DFT results

r2SCAN+rVV10 run on P4/mmm FePt(101) grown on R3̄c IrF₃(112̄0) (remark: this method failed a lab check: work of separation) finished: ideal work of separation = 2.60 J/m^2
r²SCAN run on amorphous HfSiO₄ with a GaW overlayer (remark: a learned potential made the glass; this method failed a lab check: effective work function on HfO₂) finished: effective work function of the metal on the dielectric = 4.25 eV
r2SCAN+rVV10 with HSE06 band edges run on I4/m Ti₅Te₄(110)/I4̄2m Cu₂CdGeTe₄(110) interface (remark: this method failed a lab check: a barrier's change between two metals on one substrate) finished: Schottky barrier height for electrons = -0.0924 eV, Schottky barrier height for holes = 0.618 eV
r2SCAN+rVV10 run on P6₃/mcm Ti₅Si₃(101̄0) grown on Cmc2₁ BaZnF₄(010) finished: shortest nearest-neighbour distance across the interface = 2.02 angstrom, interfacial dipole shift = 1.68 eV
r2SCAN+rVV10 with HSE06 band edges run on F4̄3m AlSb(110) with a Pnma YF₃(010) overlayer finished: valence-band edge of YF₃ above that of AlSb = -7.15 eV, conduction-band edge of YF₃ above that of AlSb = 1.61 eV
r2SCAN+rVV10 with HSE06 band edges run on I41/amd CaCrO4(101) on P63/mmc WSe2(0001) finished: valence-band edge of CaCrO₄ above that of WSe₂ = -1.70 eV, conduction-band edge of CaCrO₄ above that of WSe₂ = 0.440 eV
r2SCAN+rVV10 run on Fm3̄m AcH₂(110) grown on Fm3̄m ZrC(100) finished: ideal work of separation = 1.20 J/m^2, shortest nearest-neighbour distance across the interface = 2.76 angstrom, ΔΦ (AcH₂ relative to ZrC) = -2.33 eV
r2SCAN+rVV10 with HSE06 band edges run on R-3m RbHoSe2(0001) on P42/nmc HfO2(101) (remark: 4f levels left out) finished: valence-band edge of RbHoSe₂ above that of HfO₂ = 5.79 eV, conduction-band edge of RbHoSe₂ above that of HfO₂ = 2.05 eV
r²SCAN run on monoclinic Fe₂Y₂C₃ [C2/m, monoclinic] finished: bulk modulus B0 = 132 GPa
r2SCAN+rVV10 with HSE06 band edges run on P6₃/mmc Ta₃AlC₂(0001)/Pmc2₁ AlGaN₂(010) [wurtzite (10-10)] interface (remark: this method failed a lab check: a barrier's change between two metals on one substrate) finished: Schottky barrier height for electrons = 1.95 eV, Schottky barrier height for holes = 2.44 eV
r2SCAN+rVV10 run on Fm-3m Al(100) on Im-3m Mo(100) finished: ideal work of separation = 4.59 J/m^2, shortest nearest-neighbour distance across the interface = 2.63 angstrom, ΔΦ (Al relative to Mo) = 0.328 eV
r2SCAN+rVV10 with HSE06 band edges run on P2₁/m PbTi₃O₇(100) with a F4̄3m InAs(110) overlayer finished: valence-band edge of InAs above that of PbTi₃O₇ = 1.58 eV, conduction-band edge of InAs above that of PbTi₃O₇ = -1.41 eV
r2SCAN+rVV10 with HSE06 band edges run on P4̄m2 AlGaAs₂(001) [zincblende (100)] with a P2₁2₁2₁ BaGeO₃(001) overlayer finished: valence-band edge of BaGeO₃ above that of AlGaAs₂ = -3.65 eV, conduction-band edge of BaGeO₃ above that of AlGaAs₂ = 0.108 eV
r2SCAN+rVV10 run on Pm3̄m YAg(110) grown on Im3̄m W(110), fit 3 finished: ideal work of separation = 3.20 J/m^2, shortest nearest-neighbour distance across the interface = 2.75 angstrom, ΔΦ (YAg relative to W) = -1.58 eV
r2SCAN+rVV10 run on Fm3̄m ScSe(100) grown on P6₃cm YInO₃(101̄0) finished: shortest nearest-neighbour distance across the interface = 1.87 angstrom, interfacial dipole shift = 0.168 eV
r2SCAN+rVV10 with HSE06 band edges run on P6̄m2 ZrTe(101̄1)/P6₃/mmc InSe(0001) interface (remark: this method failed a lab check: a barrier's change between two metals on one substrate) finished: Schottky barrier height for electrons = 0.747 eV, Schottky barrier height for holes = 0.374 eV
r2SCAN+rVV10 run on P2₁3 CoSi(110) grown on C2/m CuAl(112̄) finished: ideal work of separation = 3.08 J/m^2, shortest nearest-neighbour distance across the interface = 2.31 angstrom, ΔΦ (CoSi relative to CuAl) = 0.690 eV
r2SCAN+rVV10 with HSE06 band edges run on F4̄3m CdSe(110) with a F4̄3m ZnTe(110) overlayer, fit 2 finished: valence-band edge of ZnTe above that of CdSe = 0.764 eV, conduction-band edge of ZnTe above that of CdSe = 1.41 eV [experiment: the interface of ZnTe with CdSe: conduction band offset = 1.35 eV (ZnTe's edge is the higher, film); the interface of ZnTe with CdSe (zincblende): valence band offset = 0.64 eV (in size, film, type II alignment, x-ray photoelectron spectroscopy)]
r2SCAN+rVV10 run on Im3̄m Nb(110) grown on I4₁/a ZrGeO₄(001) (remark: this method failed a lab check: work of separation) finished: ideal work of separation = 2.92 J/m^2
r2SCAN with HSE06 band edges run on BeTe(110) covered by NiGe (remark: this method failed a lab check: a barrier's change between two contacts on one III–V crystal; this method failed a lab check: a barrier's change between two nitrides or other such compounds on Si or Ge) finished: Schottky barrier height for electrons = 1.76 eV, Schottky barrier height for holes = 0.648 eV
r²SCAN run on Y4Ga2O [I4/mmm] finished: mass of Al taken up in step 1 relative to initial sample mass = 1.8 %
r2SCAN+rVV10 run on Fm3̄m Cu(100) grown on Fm3̄m TbN(100) (remark: this method failed a lab check: work of separation) finished: ideal work of separation = 1.95 J/m^2
r2SCAN+rVV10 with HSE06 band edges run on Pm3̄n V₃Sn(110)/I4̄2d CuInSe₂(110) interface (remark: this method failed a lab check: a barrier's change between two metals on one substrate) finished: Schottky barrier height for electrons = 0.223 eV, Schottky barrier height for holes = 0.519 eV
r2SCAN+rVV10 run on monolayer HfS2 on graphite finished: unrelaxed separation energy per unit area = 0.305 J/m^2, interfacial separation d_int = 3.37 angstrom, contact work function = 4.34 eV, vacuum level shift on adding the 2D layer = 0.796 eV
r²SCAN run on orthorhombic Ga₂SrAs₂O₇ [Pnma, orthorhombic] finished: shear modulus μ = 21 GPa, Young's modulus E = 56 GPa
r2SCAN+rVV10 with HSE06 band edges run on Im-3m Na(110) on C2/m Zn2V2O7(111) (remark: this method failed a lab check: a barrier's change between two metals on one substrate) finished: Schottky barrier height for electrons = 0.353 eV, Schottky barrier height for holes = 3.10 eV
dielectric-dependent PBE0 run on amorphous Mg0.7Zr0.3O1.3 on 4H-SiC (remark: a learned potential made the glass) finished: calculated forbidden gap width of the dielectric = 5.96 eV
r2SCAN+rVV10 run on Pmmn CuTe(001) on Fm-3m Al(100) finished: ideal work of separation = 0.378 J/m^2, shortest nearest-neighbour distance across the interface = 2.90 angstrom, ΔΦ (CuTe relative to Al) = 0.398 eV
evGW0 from r2SCAN run on KHf2(PO4)3 [R-3c] finished: smallest direct gap from eigenvalue self-consistent GW0 = 8.98 eV
r2SCAN+rVV10 run on F-43m GaP(110) on Pnma Sb2S3(101), fit 2 finished: ideal work of separation = 0.795 J/m^2, shortest nearest-neighbour distance across the interface = 2.31 angstrom, interfacial dipole shift = -0.000739 eV
HSE06 + SOC run on junction between Mg₀.₉₃₇₅Hg₀.₀₆₂₅Te and CdTe (substrate: CdTe(001)) finished: conduction-band edge of CdTe above that of Mg0.9375Hg0.0625Te = -0.865 eV, valence-band edge of Mg0.9375Hg0.0625Te above that of CdTe = -0.551 eV, calculated band gap Eg of Mg0.9375Hg0.0625Te = 2.68 eV, calculated band gap Eg of CdTe = 1.27 eV
r2SCAN+rVV10 run on I4/mmm VNi₃(001) grown on P4/nmm NaMgAs(001) finished: shortest nearest-neighbour distance across the interface = 2.48 angstrom, interfacial dipole shift = 2.97 eV